First-principles data

HfAl (space group Cmcm), on the lattice of HfNi
functional: DFT (LDA)
theoretical band gap E_g: 0.0 eV

orthorhombic ZrCoZn (space group Cmcm), -1.6% uniaxial deformation along [001]
functional: DFT-HSE06
volume per atom: 15 Å³/atom

cubic ZrWNb2 (space group Fm-3m)
functional: DFT-PBEsol
average DOS within approximately ±0.2 eV of the Fermi level: 1.357 states/eV per atom
avg. Fermi velocity v_F: 4.955 10⁵ m/s
isotropic shear modulus μ (Hill approximation): 40.50 GPa
modulus of elasticity (Hill average): 113.2 GPa
elastic constant C11: 263.1 GPa
elastic constant C12: 143.0 GPa

tetragonal Ti2Ir (space group I4/mmm)
functional: rev-vdW-DF2
formation energy: -0.7 eV/atom

Rb2Ge2SbBi (space group Cm)
functional: DFT-PBEsol
maximum zone-centre vibrational frequency of the computational cell: 207.8 cm⁻¹

monoclinic gallium(III) sulfide
functional: HSE12
theoretical band gap E_g: 3.3 eV
expt.: band gap = 3.2 eV

orthorhombic La3In2 (space group Immm), -3.6% biaxial strain parallel to (010)
functional: PET-OMAD-S (machine-learned potential)
volume per atom: 29 Å³/atom

β-lead dioxide, +1% biaxial strain parallel to (110)
functional: DFT (LDA)
strain energy: 3.242 meV per atom
⟨σ_∥⟩ (tension positive): 3.821 GPa

tetragonal RhCuAl6 (space group P4/mmm)
functional: PBEsol+SOC
average DOS within approximately ±0.2 eV of the Fermi level: 0.396 states/eV per atom

WAgGa2 (space group P4/mmm)
functional: SCAN
average DOS within approximately ±0.2 eV of the Fermi level: 0.342 states/eV per atom

rhombohedral BaB2HfO6 (space group R-3), +1% uniaxial deformation along [11-20]
functional: M05-2X
theoretical minimum vertical band gap: 9.843 eV

cubic ordered Cd0.75Zn0.25S (space group P-43m)
functional: DFT-PBEsol
remark: doubtful
orientationally averaged electronic relative permittivity ε_r,∞: 6.369
long-wavelength refractive index n_∞ averaged over polarisation directions: 2.524